PBEsol ΔSCF on r2SCAN+rVV10 geometries predicts that a surface Hf atom (bonded to 6 O, and to O of the adsorbate; 1.9 Å below the adsorbate-free surface's top heavy atom) beside the adsorbed product of the step O-Hf(C5H5)(NMe2)2* + O3 → O-Hf(C5H5)(NMe2)(NMeCH2-OOOH)* (earlier: HfCp(NMe2)3 binds at O-H and loses NMe2 as HNMe2) on hydroxylated (-111) face of monoclinic-phase HfO<sub>2</sub> bearing 2.3 terminal and 2.3 bridging OH groups per square nanometer (surface coverage 0.76 nm⁻²) (remark: its lab check passed, but had no case like this; its calibration, in a metal, may not carry over; the product may have lower forms; less sure for a transition metal in a compound) has a BE(Hf 4f7/2) relative to E<sub>vac</sub> of the surface prior to adsorption (single-line experimental calibration) of 21.05 eV.